{"formula": "beta-SeO2", "sg": "Pmc21", "xc": "G0W0 with the Bethe-Salpeter equation (from r²SCAN)", "lowest zero-momentum exciton energy E_X (G0W0/BSE) [eV]": 5.04, "theoretical exciton binding energy included in the optical gap [eV]": 1.13}